Calculated properties

Compound & Symmetry & Theory & Remark & Energy of mixing from Tl3WO3F3 and In3WO3F3 in the R3 structure [meV/atom] \\
\hline
rhombohedral Tl2InWO3F3 & R3 & DFT-r2SCAN & doubtful: the cell and its end members may not have kept one structure & -1.264 \\